First-principles data

| Crystal | Space group | System | Method | Remark | Result |
|---|---|---|---|---|---|
| MgIn2GeO6 | R3 | neutral Mg vacancy, 40-atom cell | DFT-PBEsol | - | net spin moment of the cell 2 μB; largest spin moment on one atom 0.267 μB |
| Mo2S3Te | #12 | neutral Mo on the Te site (Mo(Te)), supercell of 24 atoms | HLE16 | doubtful: the moment doesn't fit the electron count, so bands are partly filled on this k-mesh | net spin moment of the cell 2.125 μB; largest spin moment on one atom 3.368 μB |
| CdP2 | #33 | Fe-for-Cd substitution (Fe(Cd)), 25% Fe-doped | r²SCAN+rVV10 | - | net spin moment of the cell 4 μB; largest spin moment on one atom 3.234 μB |
| K3CrO8 | #121 | neutral K vacancy (V(K)) (8-fold site), supercell of 24 atoms | OFR2 | doubtful: the moment doesn't fit the electron count, so bands are partly filled on this k-mesh | net spin moment of the cell 2.415 μB; largest spin moment on one atom 1.096 μB |
| SiWO5 | C2/c | Sb substituting for Si, 1 in 4 | DFT-PBEsol | - | net spin moment of the cell 1 μB; largest spin moment on one atom 0.106 μB |
| MoO3-II | - | Y-for-Mo substitution (Y(Mo)), substituted fraction x = 1/8 | optB88-vdW | - | net spin moment of the cell 3 μB; largest spin moment on one atom 1.231 μB |
| NiBiAsO5 | #2 | Ag-for-Ni substitution (Ag(Ni)), substituted fraction x = 1/4 | DFT-PBEsol | doubtful: the cell isn't fully relaxed | net spin moment of the cell 5 μB; largest spin moment on one atom 1.533 μB |
| KLiRhF6 | P312 | neutral H interstitial, 27-atom cell | TASK | - | net spin moment of the cell 2 μB; largest spin moment on one atom 0.683 μB |
| Ba3ZrCr2O9 | #164 | neutral interstitial H (H(i)), supercell of 30 atoms | HISS | - | net spin moment of the cell 9 μB; largest spin moment on one atom 2.281 μB |
| Cs2Li2TiO4 | #2 | neutral Li vacancy (V(Li)) (4-fold site), supercell of 36 atoms | DFT-r2SCAN | - | net spin moment of the cell 1 μB; largest spin moment on one atom 0.214 μB |
| YAgOSe | #166 | Cl-for-Se substitution (Cl(Se)), substituted fraction x = 1/8 | DFT-PBEsol | doubtful: the moment doesn't fit the electron count, so bands are partly filled on this k-mesh | net spin moment of the cell 0.554 μB; largest spin moment on one atom 0.036 μB |
| Cd2MnSbO6 | C2/m | Cu substituting for Cd, 1 in 8 | AM05 | not the ground state | net spin moment of the cell 15 μB; largest spin moment on one atom 3.593 μB |
| Si2CN4 | #41 | Ni-for-Si substitution (Ni(Si)), 12.5% Ni-doped | MS1 | - | net spin moment of the cell 4 μB; largest spin moment on one atom 1.890 μB |
| Ba2CrO3F | #129 | neutral Ba vacancy (V(Ba)) (next to 9 O), supercell of 28 atoms | DFT-PBEsol | - | net spin moment of the cell 10 μB; largest spin moment on one atom 2.220 μB |
| Nb2W2S5Te3 | #156 | vanadium-for-Nb substitution (site 2 of 2), substituted fraction x = 1/6 | HISS | doubtful | net spin moment of the cell 0.107 μB |
| Cd4Zn2S5Te | Cm | neutral Cd vacancy (site 1 of 4), 24-atom cell | r²SCANh | doubtful | net spin moment of the cell 0.500 μB; largest spin moment on one atom 0.191 μB |
| V2OF4 | #2 | Ti-for-vanadium substitution (Ti(V)), substituted fraction x = 1/8 | DFT-PBEsol | doubtful: it relaxed to a cell whose proportions differ from the given one's by over 8% | net spin moment of the cell 15 μB; largest spin moment on one atom 1.818 μB |
| K3B6O10Br | #160 | Sr-for-K substitution (Sr(K)), substituted fraction x = 1/6 | DFT-r2SCAN | - | net spin moment of the cell 1 μB; largest spin moment on one atom 0.121 μB |
| LiCa2TcH6 | #225 | Fe-for-Tc substitution (Fe(Tc)), substituted fraction x = 1/4 | r²SCAN+rVV10 | - | net spin moment of the cell 1 μB; largest spin moment on one atom 0.775 μB |
| Mn2PdN | #12 | C-for-N substitution (C(N)), substituted fraction x = 1/8 | HSE12s | - | net spin moment of the cell 0.635 μB; largest spin moment on one atom 3.842 μB |
| chalcopyrite AgAlS2 | I-42d | Fe substituting for Al, 25% Fe | DFT-PBEsol | - | net spin moment of the cell 4.997 μB; largest spin moment on one atom 3.404 μB |
| rutile SnO2 | #136 | Mn-for-Sn substitution (Mn(Sn)), substituted fraction x = 1/8 | DFT-PBEsol | - | net spin moment of the cell 3 μB; largest spin moment on one atom 2.557 μB |
| In5Ga3Se7S | #1 | Cd-for-Ga substitution (Cd(Ga)) (site 2 of 3), substituted fraction x = 1/6 | DFT (LDA) | doubtful | net spin moment of the cell 0.000 μB; largest spin moment on one atom 0.000 μB |
| HfSn3S6Se2 | #12 | P-for-S substitution (P(S)) (next to 3 Sn), substituted fraction x = 1/12 | N12 | - | net spin moment of the cell 1 μB; largest spin moment on one atom 0.244 μB |
| AuInTe2 | - | neutral Au vacancy (V(Au)) in a sheet, supercell of 32 atoms | DFT-r2SCAN | - | net spin moment of the cell 1 μB; largest spin moment on one atom 0.301 μB |
| SrHfO3 | #63 | Er-for-Sr substitution (Er(Sr)) (8-fold site), substituted fraction x = 1/8 | DFT-r2SCAN | doubtful | net spin moment of the cell 2.444 μB; largest spin moment on one atom 2.434 μB |
| BaAg2TiF8 | #10 | In-for-Ti substitution (In(Ti)), substituted fraction x = 1/4 | WC | - | net spin moment of the cell 1 μB; largest spin moment on one atom 0.127 μB |
| Li2SrAsH | #63 | neutral H vacancy (V(H)), supercell of 40 atoms | DFT-PBEsol | - | net spin moment of the cell 1 μB; largest spin moment on one atom 0.058 μB |
| CaNi4O8 | R-3m | As substituting for Ni (site 1 of 2), 1 in 8 | BEEF-vdW | - | net spin moment of the cell 4.962 μB; largest spin moment on one atom 1.529 μB |
| cubic WO3 | - | Cu-for-W substitution (Cu(W)), 6.25% Cu-doped | DFT-HSE06 | doubtful | net spin moment of the cell 5 μB |
| MgCd7O8 | #156 | Cu-for-Cd substitution (Cu(Cd)) (site 1 of 3), 7.14% Cu-doped | SCAN+rVV10 | - | net spin moment of the cell 1.062 μB; largest spin moment on one atom 0.726 μB |
| Li2TiF6 | P-31m | neutral Li vacancy, 27-atom cell | DFT-r2SCAN | - | net spin moment of the cell 1 μB; largest spin moment on one atom 0.166 μB |